TASK on r2SCAN+rVV10 geometries run on tetragonal PbTiO3(001) film (space group P4mm) between two short-circuited RuO2-terminated SrRuO3(001) electrodes, PbO-terminated film of 17 cation planes under -1% biaxial strain, cubic perovskite SrRuO3 electrodes coherently strained to the film, sharp interfaces, monodomain (remark: the same calculation in r2SCAN+rVV10 missed its lab check; sensitive to spin; carriers spilled into the film in r2SCAN+rVV10, so barriers and fields reflect a pinned band edge, not the interface; includes any change in the interface's bonding) finished: ΔφBn on switching P from pointing toward the electrode to pointing away from it = 1.75 eV